DFT results

Q: What does DFT-PBE give for BaLa2CrTe5 (I4/mcm)?
A: The ρ is 6.08 g/cm3, the energy above the lowest-energy combination of other phases is 109 meV/atom, the cohesive energy Ec is 4.18 eV atom⁻¹ and the total DOS at the Fermi energy is 0.55 per eV per atom.

Task: estimate the r2SCAN+D4 result for monoclinic H2BrClO5 (Cm).
Answer: ρ 2.52 g/cm3